Calculated properties

At the scalar-relativistic CCSD(T) level, an isolated system of one neutral gallium atom and one neutral osmium atom (lowest-energy state found, with respect to the isolated atoms) (remark: not checked against measurements; lacks spin-orbit coupling, which matters here) shows an interaction energy (2.2 Å apart) of -2.086 eV.
According to scalar-relativistic MP2, an isolated system of one neutral scandium atom and one neutral lutetium atom (lowest-energy state found, with respect to the isolated atoms) (remark: not checked against measurements) has an interaction energy (2.2 Å apart) of 0.066 eV.
According to scalar-relativistic MP2, an isolated pair of neutral F and Os atoms (lowest electronic state found, relative to the separate atoms) (remark: not checked against measurements; lacks spin-orbit coupling, which matters here) has an interaction energy (0.8 Å apart) of 167.6 eV, an interaction energy (0.9 Å apart) of 97.35 eV, an interaction energy (1 Å apart) of 56.73 eV, an interaction energy (1.1 Å apart) of 31.96 eV, an interaction energy (1.2 Å apart) of 16.74 eV and an interaction energy (1.3 Å apart) of 7.583 eV.
According to scalar-relativistic Hartree-Fock, an isolated system of one neutral copper atom and one neutral tin atom (lowest-energy state found, with respect to the isolated atoms) (remark: not checked against measurements) has an interaction energy (2.2 Å apart) of 0.190 eV.
At the scalar-relativistic r2SCAN level, an isolated system of one neutral bromine atom and one neutral cesium atom (lowest-energy state found, with respect to the isolated atoms) (remark: not checked against measurements) shows an interaction energy (1.3 Å apart) of 81.70 eV, an interaction energy (1.4 Å apart) of 57.26 eV, an interaction energy (1.5 Å apart) of 40.16 eV, an interaction energy (1.6 Å apart) of 28.17 eV, an interaction energy (1.8 Å apart) of 13.24 eV and an interaction energy (2 Å apart) of 4.947 eV.
According to scalar-relativistic MP2, an isolated system of one neutral zirconium atom and one neutral antimony atom (lowest-energy state found, with respect to the isolated atoms) (remark: not checked against measurements; less sure, as one determinant describes the pair poorly) has an interaction energy (1.8 Å apart) of 8.855 eV.
According to scalar-relativistic CCSD(T), an isolated system of one neutral iridium atom and one neutral lead atom (lowest-energy state found, with respect to the isolated atoms) (remark: not checked against measurements) has an interaction energy (0.45 Å apart) of 8223.3 eV, an interaction energy (1 Å apart) of 377.0 eV and an interaction energy (1.1 Å apart) of 241.9 eV.
At the scalar-relativistic LDA level, an isolated pair of neutral F and Au atoms (lowest electronic state found, relative to the separate atoms) (remark: not checked against measurements) shows an interaction energy (0.6 Å apart) of 581.1 eV, an interaction energy (0.7 Å apart) of 330.3 eV, an interaction energy (0.8 Å apart) of 194.7 eV, an interaction energy (0.9 Å apart) of 116.6 eV, an interaction energy (1 Å apart) of 69.19 eV and an interaction energy (1.1 Å apart) of 39.76 eV.
According to scalar-relativistic Hartree-Fock, an isolated system of one neutral fluorine atom and one neutral tin atom (lowest-energy state found, with respect to the isolated atoms) (remark: not checked against measurements) has an interaction energy (0.2 Å apart) of 8325.4 eV, an interaction energy (0.25 Å apart) of 5127.4 eV, an interaction energy (0.3 Å apart) of 3368.5 eV, an interaction energy (0.35 Å apart) of 2343.6 eV, an interaction energy (0.4 Å apart) of 1690.4 eV and an interaction energy (0.45 Å apart) of 1232.2 eV.
At the scalar-relativistic CCSD(T) level, an isolated pair of neutral Si and P atoms (lowest electronic state found, relative to the separate atoms) (remark: not checked against measurements) shows an interaction energy (0.125 Å apart) of 10668.9 eV, an interaction energy (0.15 Å apart) of 7833.1 eV, an interaction energy (0.2 Å apart) of 4566.6 eV, an interaction energy (0.25 Å apart) of 2868.9 eV, an interaction energy (0.3 Å apart) of 1925.2 eV and an interaction energy (0.35 Å apart) of 1371.2 eV.
At the scalar-relativistic CCSD(T) level, an isolated system of one neutral hydrogen atom and one neutral titanium atom (lowest-energy state found, with respect to the isolated atoms) (remark: not checked against measurements; less sure, as one determinant describes the pair poorly) shows an interaction energy (1.3 Å apart) of -0.327 eV.
According to scalar-relativistic Hartree-Fock, an isolated system of one neutral tin atom and one neutral cesium atom (lowest-energy state found, with respect to the isolated atoms) (remark: not checked against measurements) has an interaction energy (0.8 Å apart) of 793.5 eV, an interaction energy (0.9 Å apart) of 507.2 eV, an interaction energy (1 Å apart) of 327.2 eV, an interaction energy (1.1 Å apart) of 215.8 eV, an interaction energy (1.2 Å apart) of 146.6 eV and an interaction energy (1.3 Å apart) of 102.2 eV.
According to scalar-relativistic MP2, an isolated system of one neutral molybdenum atom and one neutral antimony atom (lowest-energy state found, with respect to the isolated atoms) (remark: not checked against measurements) has an interaction energy (1.4 Å apart) of 49.03 eV, an interaction energy (1.5 Å apart) of 32.61 eV, an interaction energy (1.8 Å apart) of 7.858 eV, an interaction energy (2 Å apart) of 1.862 eV, an interaction energy (2.2 Å apart) of -0.521 eV and an interaction energy (2.4 Å apart) of -1.357 eV.
According to scalar-relativistic ωB97M-V, an isolated pair of neutral Se and W atoms (lowest electronic state found, relative to the separate atoms) (remark: not checked against measurements) has an interaction energy (0.35 Å apart) of 8621.3 eV, an interaction energy (0.4 Å apart) of 5872.8 eV, an interaction energy (0.45 Å apart) of 4137.1 eV, an interaction energy (0.5 Å apart) of 2972.0 eV, an interaction energy (0.6 Å apart) of 1555.0 eV and an interaction energy (0.7 Å apart) of 860.2 eV.
At the scalar-relativistic r2SCAN level, an isolated system of one neutral argon atom and one neutral bismuth atom (lowest-energy state found, with respect to the isolated atoms) (remark: not checked against measurements; lacks spin-orbit coupling, which matters here) shows an interaction energy (1 Å apart) of 193.6 eV, an interaction energy (1.1 Å apart) of 132.3 eV, an interaction energy (1.2 Å apart) of 91.51 eV, an interaction energy (1.3 Å apart) of 63.65 eV, an interaction energy (1.4 Å apart) of 44.35 eV and an interaction energy (1.5 Å apart) of 30.96 eV.
According to scalar-relativistic MP2, an isolated system of one neutral sulfur atom and one neutral rubidium atom (lowest-energy state found, with respect to the isolated atoms) (remark: not checked against measurements) has an interaction energy (0.2 Å apart) of 10960.6 eV, an interaction energy (0.25 Å apart) of 6725.5 eV, an interaction energy (0.3 Å apart) of 4379.2 eV, an interaction energy (0.35 Å apart) of 3015.3 eV, an interaction energy (0.4 Å apart) of 2177.1 eV and an interaction energy (0.45 Å apart) of 1608.9 eV.